| Formula | System | Method | Remark | Result |
|---|---|---|---|---|
| tetragonal (P42/nmc) Hf0.75Zr0.25O2 doped with 6.25 at.% Ti (cation basis) | stress-free, one quasi-random Hf23Zr7Ti2O64 cell | HSE06 hybrid DFT | not checked against measurements; the tetragonal cell is distorted, and is tetragonal only on average | computed band gap (counting any defect levels) 5.26 eV |
| polar orthorhombic (Pca21) HfO2 with Nd on 6.25% of the cation sites and compensating vacancies on 1.56% of the O sites | (001) film at 0% biaxial strain, one quasi-random Hf30Nd2O63 cell, uniform polarization reversal through the tetragonal structure | HSE06 on r²SCAN+rVV10 geometries | the tetragonal structure is distorted; 4f levels left out | computed band gap (at the transition state) 5.23 eV |
| zinc blende ZnO with Li on 16.7% of the cation sites and Al on 16.7% of the cation sites | stress-free, one quasi-random Zn32Li8Al8O48 cell | DFT (PBEsol) | the same calculation in HSE06 missed its lab check | computed band gap (counting any defect levels) 1.28 eV |
| Pca2₁ ZrO2 with 6.25% Y on cation sites and 3.12% Cl on anion sites | stress-free, one quasi-random Zr30Y2O62Cl2 cell | HSE06 hybrid DFT | not checked against measurements | computed band gap (counting any defect levels) 5.43 eV |
| antipolar orthorhombic Pbca ZrO2 with a scandium cation fraction of 12.5% and a compensating oxygen-vacancy concentration of 3.12% of O sites | clamped to the polar phase's (001) plane at -2% biaxial strain, in its own lowest orientation, one quasi-random Zr28Sc4O62 cell | HSE06 on r²SCAN+rVV10 geometries | not checked against measurements | computed band gap (counting any defect levels) 5.24 eV |
| Mg-Zr co-doped wurtzite AlN with 16.7% Mg and 16.7% Zr on the cation sites | (0001) film at -3% biaxial strain, one quasi-random Al32Mg8Zr8N48 cell, lowest unconstrained path found for polarization reversal in 48 formula units | HSE06 on r²SCAN+rVV10 geometries | - | computed band gap (at the transition state) 3.05 eV |
| Ti-doped orthorhombic Pbcn HfO2 with 12.5% of cation sites doped | clamped to the polar phase's (001) plane at 0% biaxial strain, in its own lowest orientation, one quasi-random Hf28Ti4O64 cell | HSE06 on r²SCAN+rVV10 geometries | not checked against measurements | computed band gap (counting any defect levels) 4.85 eV |
| polar Pca2₁ phase of ZrO2 with 3.12 cat.% Ga and 3.12 cat.% V | stress-free, one quasi-random Zr30GaVO64 cell | HSE06 on r²SCAN+rVV10 geometries | not checked against measurements | computed band gap (counting any defect levels) 3.23 eV |
| rutile TiO2 with 1 Ti replaced by Be and 2 by Sb in a supercell of 16 formula units | lowest arrangement found, stress-free, space group P1 | HSE06 on r²SCAN+rVV10 geometries | not checked against measurements; the rutile cell is partly reconstructed; the rutile cell can't hold a distortion that may lower it | computed band gap 3.57 eV |
| o-ZrO2 (Pca2₁, polar) with 1.56% of O sites vacant and uncompensated | (111) film at 0% biaxial strain, Zr32O63 cell, uniform polarization reversal with oxygen crossing the cation planes, through Pbcm | HSE06 on r²SCAN+rVV10 geometries | - | computed band gap (at the transition state) 2.60 eV |
| Ca-Si co-doped wurtzite GaN with 8.33% Ca and 8.33% Si on the cation sites | (0001) film at 0% biaxial strain, one quasi-random Ga40Ca4Si4N48 cell | DFT-LDA | the same calculation in HSE06 missed its lab check | computed band gap (counting any defect levels) 1.78 eV |
| polar orthorhombic (Pca21) ZrO2 with Zn on 3.12% of the cation sites and compensating vacancies on 1.56% of the O sites | (001) film at -2% biaxial strain, one quasi-random Zr31ZnO63 cell, lowest unconstrained path found for polarization reversal in 32 formula units | HSE06 on r²SCAN+rVV10 geometries | - | computed band gap (at the transition state) 5.11 eV |
| tetragonal ZrO2 in P42/nmc with Y at 3.12% and Gd at 3.12% of the cation sites and O vacancies at 1.56% of the O sites for charge neutrality | stress-free, one quasi-random Zr30YGdO63 cell | HSE06 on r²SCAN+rVV10 geometries | not checked against measurements; 4f levels left out | computed band gap (counting any defect levels) 5.65 eV |
| HfO2 (polar orthorhombic Pca2₁) doped with Er on 6.25% of the cation sublattice and charge-balanced by vacancies on 1.56% of O sites | (111) film at -2% biaxial strain, one quasi-random Hf30Er2O63 cell, uniform polarization reversal with the polar and spacer layers swapping roles | HSE06 on r²SCAN+rVV10 geometries | 4f levels left out | computed band gap (at the transition state) 5.31 eV |
| cubic rocksalt (B1) Al0.67Sc0.33N with zinc and silicon substituting 4.17% and 4.17% of the cations, respectively | stress-free, one quasi-random Al28Sc16Si2Zn2N48 cell | HSE06 on r²SCAN+rVV10 geometries | this method missed its lab check | computed band gap (counting any defect levels) 2.54 eV |
| antipolar orthorhombic (Pbca) ZrO2 with Ba on 6.25% of the cation sites and Mo on 6.25% of the cation sites | stress-free, one quasi-random Zr28Ba2Mo2O64 cell | HSE06 on r²SCAN+rVV10 geometries | not checked against measurements | computed band gap (counting any defect levels) 2.76 eV |
| antipolar orthorhombic Pbca ZrO2 with a magnesium cation fraction of 6.25% and a compensating oxygen-vacancy concentration of 3.12% of O sites | clamped to the polar phase's (001) plane at -2% biaxial strain, in its own lowest orientation, one quasi-random Zr30Mg2O62 cell | HSE06 on r²SCAN+rVV10 geometries | not checked against measurements | computed band gap (counting any defect levels) 5.26 eV |
| layered hexagonal (held flat) AlN with O on 6.25% of the anion sites and compensating vacancies on 2.08% of the cation sites | clamped to the wurtzite phase's (0001) plane at +1% biaxial strain, Al47N45O3 cell | HSE06 on r²SCAN+rVV10 geometries | this method missed its lab check | computed band gap (counting any defect levels) 4.98 eV |
| Li-Si co-doped wurtzite AlN with 8.33% Li and 16.7% Si on the cation sites | stress-free, one quasi-random Al36Si8Li4N48 cell | HSE06 on r²SCAN+rVV10 geometries | this method missed its lab check | computed band gap (counting any defect levels) 3.82 eV |
| antipolar orthorhombic Pbca Hf0.5Zr0.5O2 with a europium cation fraction of 12.5% and a compensating oxygen-vacancy concentration of 3.12% of O sites | stress-free, one quasi-random Hf14Zr14Eu4O62 cell | DFT-LDA | not checked against measurements; 4f levels left out | computed band gap (counting any defect levels) 3.77 eV |
| non-polar orthorhombic (Pbcn) HfO2 with Be on 3.12% of the cation sites and compensating vacancies on 1.56% of the O sites | clamped to the polar phase's (001) plane at 0% biaxial strain, in its own lowest orientation, one quasi-random Hf31BeO63 cell | r2SCAN meta-GGA | not checked against measurements | computed band gap (counting any defect levels) 4.61 eV |
| m-phase (P21/c) HfO2 containing 6.25 at.% La on a cation basis and compensating V_O on 1.56% of the O sites, with La successively filling adjacent cation planes parallel to (001) of the polar phase | stress-free, Hf30La2O63 cell | r²SCAN+rVV10 | not checked against measurements | computed band gap (counting any defect levels) 3.94 eV |
| ZrO2 (polar orthorhombic Pca2₁) doped with In on 6.25% of the cation sublattice and charge-balanced by vacancies on 1.56% of O sites | (111) film at 0% biaxial strain, one quasi-random Zr30In2O63 cell | HSE06 on r²SCAN+rVV10 geometries | not checked against measurements | computed band gap (counting any defect levels) 4.96 eV |
| AbBcBbA BcCaCcB-stacked bilayer MoSi2N4 with parallel layer orientation | under a vertical pressure of 4 GPa, sites lettered from the bottom, anions in capitals | r²SCAN+rVV10 | not checked against measurements | computed band gap 1.59 eV |
| polar Pca2₁ phase of HfO2 with 6.25 cat.% Al and 3.12 cat.% W | stress-free, one quasi-random Hf29Al2WO64 cell | HSE06 on r²SCAN+rVV10 geometries | not checked against measurements | computed band gap (counting any defect levels) 4.01 eV |
| perovskite-type KTaO3 | (111) film at 0% biaxial strain, space group Pm-3m | HSE06 on r²SCAN+rVV10 geometries | not checked against measurements | computed band gap 3.58 eV |
| (Nd, Ta) co-doped anatase TiO2 (1 Nd_Ti + 1 Ta_Ti in 16 f.u.) | lowest arrangement found, stress-free, space group P1 | HSE06 on r²SCAN+rVV10 geometries | not checked against measurements; 4f levels left out | computed band gap 3.65 eV |
| bilayer of GaSe-type Ga2SeTe (Te-Ga-Ga-Se from the bottom) on ZrSe2 in AbC AbbA stacking | sites lettered from the bottom, anions in capitals, strained to a common lattice | optB86b-vdW | not checked against measurements; rough, as the gap is nearly or fully closed; a negative gap means that bands overlap | computed band gap 0.00 eV |
| antipolar orthorhombic Pbca Hf0.5Zr0.5O2 with a calcium cation fraction of 6.25% and a compensating oxygen-vacancy concentration of 3.12% of O sites | clamped to the polar phase's (111) plane at 0% biaxial strain, in its own lowest orientation, one quasi-random Hf15Zr15Ca2O62 cell | r²SCAN+rVV10 | not checked against measurements | computed band gap (counting any defect levels) 4.14 eV |
| polar Pca2₁ phase of ZrO2 with 3.12 cat.% Si and 3.12 cat.% Ti | stress-free, one quasi-random Zr30SiTiO64 cell, lowest unconstrained path found for polarization reversal in 32 formula units | HSE06 on r²SCAN+rVV10 geometries | the polar phase is strongly distorted | computed band gap (at the transition state) 4.96 eV |
| polar Pca2₁ phase of HfO2 with 12.5 cat.% Y and 6.25 cat.% Mo | stress-free, one quasi-random Hf26Y4Mo2O64 cell | r²SCAN+rVV10 | not checked against measurements | computed band gap (counting any defect levels) 2.04 eV |
| C-substituted t-phase ZrO2 (space group P42/nmc), 1.56% of anion sites C, 1.56% of O sites vacant for charge compensation | stress-free, Zr32CO62 cell | r²SCAN+rVV10 | not checked against measurements | computed band gap (counting any defect levels) 3.00 eV |